DFT results

IF5 in I4
functional: r2SCAN+rVV10
mass per unit volume: 4.25 g/cm^3
signed distance to the hull of all other phases (positive above): 5 meV per atom
cohesive energy per atom: 2.71 eV per atom
experiment: IF5 (C2/c): density 3.678 g/cm³ (273.15 K)

nickel technetium fluoride NiTcF6 in R-3
functional: r2SCAN+U
mass per unit volume: 4.53 g/cm^3